{"compound": "Al3Pd2", "space_group": "No. 164", "system": "freestanding 0.84-nm-thick (11-20)-oriented thin film, 4-atomic-layer film with current flowing along [0001] at 300 K", "method": "PBEsol + non-self-consistent spin-orbit coupling on rescaled r2SCAN geometries", "remark": "not checked against measurements", "ballistic conductance per unit width for a Fermi level shift of -0.2 eV [G₀/nm]": 6.54, "ballistic conductance per unit width for a Fermi level shift of -0.1 eV [G₀/nm]": 6.47, "ballistic conductance per unit width for a Fermi level shift of +0.1 eV [G₀/nm]": 6.26, "ballistic conductance per unit width for a Fermi level shift of +0.2 eV [G₀/nm]": 6.08}
{"compound": "Al3Ru2", "space_group": "No. 139", "system": "freestanding 1.43-nm-thick (001)-oriented thin film, 10-atomic-layer slab, both surfaces Al-terminated, unrelaxed spacing of 1.26 Å to the subsurface Ru layer, T = 300 K, transport along [110]", "method": "DFT-r2SCAN", "remark": "not checked against measurements", "ballistic conductance per unit width for a Fermi level shift of -0.2 eV [G₀/nm]": 10.1, "ballistic conductance per unit width for a Fermi level shift of -0.1 eV [G₀/nm]": 9.47, "ballistic conductance per unit width for a Fermi level shift of +0.1 eV [G₀/nm]": 8.43, "ballistic conductance per unit width for a Fermi level shift of +0.2 eV [G₀/nm]": 7.92}
{"compound": "AlOs", "space_group": "No. 221", "system": "freestanding 1.91-nm-thick (110)-oriented thin film, 9-atomic-layer film with current flowing along [001] at 300 K", "method": "PBEsol on rescaled r2SCAN geometries", "remark": "not checked against measurements", "ballistic conductance per unit width for a Fermi level shift of -0.2 eV [G₀/nm]": 29.7, "ballistic conductance per unit width for a Fermi level shift of -0.1 eV [G₀/nm]": 28.2, "ballistic conductance per unit width for a Fermi level shift of +0.1 eV [G₀/nm]": 26.6, "ballistic conductance per unit width for a Fermi level shift of +0.2 eV [G₀/nm]": 25.2}
{"compound": "titanium disilicide", "space_group": "No. 70", "system": "freestanding 1.24-nm-thick (111)-oriented thin film, shortest axis a, longest axis c, slab of 20 atomic planes terminated by Si on both sides, cut 0.28 Å above the next Si plane, top face carrying an ordered Cl layer at 4.4 atoms nm⁻², at 300 K with current in the [10-1] direction", "method": "DFT-r2SCAN", "remark": "not checked against measurements", "ballistic conductance per unit width for a Fermi level shift of -0.2 eV [G₀/nm]": 6.17, "ballistic conductance per unit width for a Fermi level shift of -0.1 eV [G₀/nm]": 5.96, "ballistic conductance per unit width for a Fermi level shift of +0.1 eV [G₀/nm]": 5.74, "ballistic conductance per unit width for a Fermi level shift of +0.2 eV [G₀/nm]": 5.74}
{"compound": "titanium monosilicide", "space_group": "No. 62", "system": "freestanding 1.45-nm-thick (010)-oriented thin film, 8-atomic-layer film with current flowing along [001] at 300 K", "method": "DFT-r2SCAN", "remark": "not checked against measurements", "G_ball/W [G₀/nm]": 4.54, "G_ballistic/A [×10¹⁵ S/m²]": 0.242, "ballistic G/A as a fraction of the bulk value": 1.04, "σ/σ_bulk (same constant τ)": 0.626}
{"compound": "ruthenium", "space_group": "No. 194", "system": "freestanding 0.68-nm-thick (11-20)-oriented thin film, 5 atomic layers thick, top surface covered by an ordered oxygen overlayer at 5 atoms nm⁻², T = 300 K, current ∥ [0001]", "method": "DFT-r2SCAN", "remark": "not checked against measurements; magnetic here, unlike the bulk, perhaps spuriously; functionals differ widely on its moments", "ballistic conductance per unit width for a Fermi level shift of -0.2 eV [G₀/nm]": 7.52, "ballistic conductance per unit width for a Fermi level shift of -0.1 eV [G₀/nm]": 7.22, "ballistic conductance per unit width for a Fermi level shift of +0.1 eV [G₀/nm]": 7.21, "ballistic conductance per unit width for a Fermi level shift of +0.2 eV [G₀/nm]": 6.46}
{"compound": "rhenium", "space_group": "No. 194", "system": "freestanding 2.95-nm-thick (10-11)-oriented thin film, 28-atomic-layer slab, Re termination on both sides, each cut 0.35 Å above the adjacent layer, 300 K, current ∥ [11-2-3]", "method": "DFT-r2SCAN", "remark": "not checked against measurements", "ballistic conductance per unit width for a Fermi level shift of -0.2 eV [G₀/nm]": 30.4, "ballistic conductance per unit width for a Fermi level shift of -0.1 eV [G₀/nm]": 29.0, "ballistic conductance per unit width for a Fermi level shift of +0.1 eV [G₀/nm]": 24.6, "ballistic conductance per unit width for a Fermi level shift of +0.2 eV [G₀/nm]": 25.4}
{"compound": "PtAl", "space_group": "P213", "system": "free-standing 0.73 nm thick (100) film, 6 atomic layers, both faces Al/Pt-terminated and cut 0.92 Å above the next Al/Pt layer, with 4.2 F atoms/nm² adsorbed in an ordered layer on the top face, 300 K, current along the less conductive in-plane <100> axis", "method": "PBEsol on rescaled r2SCAN geometries", "remark": "not checked against measurements", "G_ball/W [G₀/nm]": 3.45, "G_ballistic/A [×10¹⁵ S/m²]": 0.366, "ballistic G/A as a fraction of the bulk value": 1.76, "σ/σ_bulk (same constant τ)": 1.55, "ballistic conductance ratio G/G_clean (same crystallographic direction)": 0.765}
{"compound": "nickel", "space_group": "No. 225", "system": "freestanding 1-nm-thick (111)-oriented thin film, 5-atomic-layer film with current flowing along [1-21] at 300 K", "method": "DFT-PBEsol", "remark": "not checked against measurements", "ballistic conductance per unit width for a Fermi level shift of -0.2 eV [G₀/nm]": 19.9, "ballistic conductance per unit width for a Fermi level shift of -0.1 eV [G₀/nm]": 20.2, "ballistic conductance per unit width for a Fermi level shift of +0.1 eV [G₀/nm]": 21.2, "ballistic conductance per unit width for a Fermi level shift of +0.2 eV [G₀/nm]": 19.3}
{"compound": "Pt2Al3", "space_group": "P-3m1", "system": "free-standing 3.11 nm thick (0001) film, 30 atomic layers, both faces Al-terminated and cut 0.97 Å above the next Pt layer, 300 K, current along [11-20]", "method": "RPBE on rescaled r2SCAN geometries", "remark": "not checked against measurements", "ballistic conductance per unit width for a Fermi level shift of -0.2 eV [G₀/nm]": 20.2, "ballistic conductance per unit width for a Fermi level shift of -0.1 eV [G₀/nm]": 20.0, "ballistic conductance per unit width for a Fermi level shift of +0.1 eV [G₀/nm]": 17.6, "ballistic conductance per unit width for a Fermi level shift of +0.2 eV [G₀/nm]": 16.3}
{"compound": "Al3Hf", "space_group": "I4/mmm", "system": "free-standing 1.88 nm thick (101) film, D022 structure, 21 atomic layers, both faces Al-terminated and cut 0.90 Å above the next Al layer, 300 K, current along [010]", "method": "RPBE on rescaled r2SCAN geometries", "remark": "not checked against measurements; partly reconstructed from the ideal cut", "ballistic conductance per unit width for a Fermi level shift of -0.2 eV [G₀/nm]": 11.0, "ballistic conductance per unit width for a Fermi level shift of -0.1 eV [G₀/nm]": 10.5, "ballistic conductance per unit width for a Fermi level shift of +0.1 eV [G₀/nm]": 9.01, "ballistic conductance per unit width for a Fermi level shift of +0.2 eV [G₀/nm]": 8.58}
{"compound": "tungsten", "space_group": "No. 229", "system": "freestanding 0.46-nm-thick (111)-oriented thin film, 5-atomic-layer film with current flowing along [1-21] at 300 K", "method": "RPBE on rescaled r2SCAN geometries", "remark": "not checked against measurements; very sensitive to the Fermi level", "ballistic conductance per unit width for a Fermi level shift of +0.1 eV [G₀/nm]": 1.63}